In experiments on unstrained Ga0.5In0.5P (alloy, F-43m), the band gap is 1.9 eV (298 K, direct, disordered, lattice-matched to GaAs, spectroscopic ellipsometry).
Task: estimate the HSE06@PBE result for CuAu-type InGaP2 (+2% biaxial strain in the (001) plane).
Answer: theoretical smallest direct gap 1.613 eV